We ran derived from HSE06, and from the study of doping limits (r2SCAN, against HSE06's band edges) on NaLi4Mg4Zn5BeAl5Te20 (space group I-4) and found that its doping-limit window width is 0.41 eV. We ran hybrid DFT (HSE06) on PtHf7V8W4O48 (space group P1) and found that its calculated minimum direct energy gap is 3.83 eV. When Ti3Mo2SiC4 (space group P6_3/mmc) is calculated with DFT (r2SCAN), the V/N is 11.1 A^3/atom. When thorium pyrophosphate (ThP2O7) (space group P2_12_12_1) is calculated with DFT (r2SCAN), the formation enthalpy is -2.97 eV per atom. When SrMgIr (space group P4/nmm) is calculated with r2SCAN+rVV10, the net magnetization is 0.00 μB/atom. We ran DFT (r2SCAN) on Y3O4I (space group P4/mmm) and found that its formation enthalpy is -3.42 eV per atom. We ran DFT (r2SCAN) on the (110) surface of SmGaN (space group P4/nmm) and found that its workfunction is 2.59 eV. When Li7BiS2 (space group C2/m) is calculated with HSE06 with spin-orbit coupling, the minimum direct gap minus fundamental gap from HSE06 with spin-orbit coupling is 0.12 eV and the HSE06 band gap reduction due to spin-orbit coupling is 0.16 eV.